{"compound": "Mg2Mn3AlS8", "space_group": "C2/m", "method": "r2SCAN meta-GGA", "plasma frequency [eV]": 1.62, "rms Fermi velocity [×10⁵ m/s]": 3.15, "resistivity times mean free path [×10⁻¹⁶ Ω m²]": 62.4, "lowest plasma frequency [eV]": 1.43, "highest plasma frequency [eV]": 1.89, "resistivity times mean free path along best axis [×10⁻¹⁶ Ω m²]": 43.6}
{"compound": "Zr3O", "space_group": "R32", "method": "r2SCAN meta-GGA", "plasma frequency [eV]": 1.71, "rms Fermi velocity [×10⁵ m/s]": 2.39, "resistivity times mean free path [×10⁻¹⁶ Ω m²]": 42.8, "lowest plasma frequency [eV]": 1.39, "highest plasma frequency [eV]": 2.20, "resistivity times mean free path along best axis [×10⁻¹⁶ Ω m²]": 27.5}
{"compound": "Sn6TeSe2S3", "space_group": "C2/m", "method": "r²SCAN+rVV10", "plasma frequency [eV]": 0.84, "rms Fermi velocity [×10⁵ m/s]": 4.64, "resistivity times mean free path [×10⁻¹⁶ Ω m²]": 342, "lowest plasma frequency [eV]": 0.69, "highest plasma frequency [eV]": 0.95, "resistivity times mean free path along best axis [×10⁻¹⁶ Ω m²]": 262}
{"compound": "Nb2Ni2Zn", "space_group": "P4/mbm", "method": "r2SCAN meta-GGA", "plasma frequency [eV]": 3.38, "rms Fermi velocity [×10⁵ m/s]": 2.81, "resistivity times mean free path [×10⁻¹⁶ Ω m²]": 12.6, "lowest plasma frequency [eV]": 3.25, "highest plasma frequency [eV]": 3.62, "resistivity times mean free path along best axis [×10⁻¹⁶ Ω m²]": 11.3}
{"compound": "LaCrAl4", "space_group": "Pmma", "method": "r2SCAN meta-GGA", "plasma frequency [eV]": 2.54, "rms Fermi velocity [×10⁵ m/s]": 4.14, "resistivity times mean free path [×10⁻¹⁶ Ω m²]": 35.6, "lowest plasma frequency [eV]": 2.39, "highest plasma frequency [eV]": 2.63, "resistivity times mean free path along best axis [×10⁻¹⁶ Ω m²]": 32.5}
{"compound": "CrRh4Pt", "space_group": "Pmmm", "method": "r2SCAN meta-GGA", "plasma frequency [eV]": 4.68, "rms Fermi velocity [×10⁵ m/s]": 3.20, "resistivity times mean free path [×10⁻¹⁶ Ω m²]": 7.98, "lowest plasma frequency [eV]": 3.94, "highest plasma frequency [eV]": 5.45, "resistivity times mean free path along best axis [×10⁻¹⁶ Ω m²]": 6.49}
{"compound": "Ni4Co2PdSe12", "space_group": "C2/m", "method": "r²SCAN+rVV10", "plasma frequency [eV]": 2.60, "rms Fermi velocity [×10⁵ m/s]": 3.45, "resistivity times mean free path [×10⁻¹⁶ Ω m²]": 27.8, "lowest plasma frequency [eV]": 2.16, "highest plasma frequency [eV]": 3.22, "resistivity times mean free path along best axis [×10⁻¹⁶ Ω m²]": 19.9}
{"compound": "La3Mg2Rh3", "space_group": "P63/mcm", "method": "r2SCAN meta-GGA", "plasma frequency [eV]": 3.11, "rms Fermi velocity [×10⁵ m/s]": 3.83, "resistivity times mean free path [×10⁻¹⁶ Ω m²]": 21.1, "lowest plasma frequency [eV]": 2.70, "highest plasma frequency [eV]": 3.79, "resistivity times mean free path along best axis [×10⁻¹⁶ Ω m²]": 15.1}
{"compound": "HfGe", "space_group": "Cmcm", "method": "r2SCAN meta-GGA", "plasma frequency [eV]": 3.77, "rms Fermi velocity [×10⁵ m/s]": 5.78, "resistivity times mean free path [×10⁻¹⁶ Ω m²]": 21.3, "lowest plasma frequency [eV]": 3.39, "highest plasma frequency [eV]": 4.07, "resistivity times mean free path along best axis [×10⁻¹⁶ Ω m²]": 19.1}
{"compound": "Sr2IrAl2", "space_group": "R-3m", "method": "r2SCAN meta-GGA", "plasma frequency [eV]": 3.78, "rms Fermi velocity [×10⁵ m/s]": 5.11, "resistivity times mean free path [×10⁻¹⁶ Ω m²]": 20.3, "lowest plasma frequency [eV]": 2.22, "highest plasma frequency [eV]": 4.36, "resistivity times mean free path along best axis [×10⁻¹⁶ Ω m²]": 16.3}
{"compound": "La3Ta2As2N4", "space_group": "I4/mmm", "method": "r2SCAN meta-GGA", "plasma frequency [eV]": 2.23, "rms Fermi velocity [×10⁵ m/s]": 5.16, "resistivity times mean free path [×10⁻¹⁶ Ω m²]": 51.7, "lowest plasma frequency [eV]": 0.30, "highest plasma frequency [eV]": 2.72, "resistivity times mean free path along best axis [×10⁻¹⁶ Ω m²]": 34.7}
{"compound": "La4GaTeS2", "space_group": "P2/m", "method": "r²SCAN+rVV10", "plasma frequency [eV]": 2.65, "rms Fermi velocity [×10⁵ m/s]": 3.82, "resistivity times mean free path [×10⁻¹⁶ Ω m²]": 28.9, "lowest plasma frequency [eV]": 2.37, "highest plasma frequency [eV]": 3.04, "resistivity times mean free path along best axis [×10⁻¹⁶ Ω m²]": 23.4}
{"compound": "ScHf5", "space_group": "P-62m", "method": "r2SCAN meta-GGA", "plasma frequency [eV]": 3.39, "rms Fermi velocity [×10⁵ m/s]": 4.06, "resistivity times mean free path [×10⁻¹⁶ Ω m²]": 18.5, "lowest plasma frequency [eV]": 3.08, "highest plasma frequency [eV]": 3.53, "resistivity times mean free path along best axis [×10⁻¹⁶ Ω m²]": 18.1}
{"compound": "Mg2RhGa", "space_group": "P63/mmc", "method": "r2SCAN meta-GGA", "plasma frequency [eV]": 5.52, "rms Fermi velocity [×10⁵ m/s]": 5.84, "resistivity times mean free path [×10⁻¹⁶ Ω m²]": 10.7, "lowest plasma frequency [eV]": 4.07, "highest plasma frequency [eV]": 6.12, "resistivity times mean free path along best axis [×10⁻¹⁶ Ω m²]": 9.19}
{"compound": "YMnRuSi2", "space_group": "I-4m2", "method": "r2SCAN meta-GGA", "plasma frequency [eV]": 3.75, "rms Fermi velocity [×10⁵ m/s]": 5.86, "resistivity times mean free path [×10⁻¹⁶ Ω m²]": 20.9, "lowest plasma frequency [eV]": 3.56, "highest plasma frequency [eV]": 4.11, "resistivity times mean free path along best axis [×10⁻¹⁶ Ω m²]": 18.9}
{"compound": "Mg4Ni2GaAl", "space_group": "P-6m2", "method": "r2SCAN meta-GGA", "plasma frequency [eV]": 5.14, "rms Fermi velocity [×10⁵ m/s]": 7.11, "resistivity times mean free path [×10⁻¹⁶ Ω m²]": 14.5, "lowest plasma frequency [eV]": 2.68, "highest plasma frequency [eV]": 6.00, "resistivity times mean free path along best axis [×10⁻¹⁶ Ω m²]": 11.2}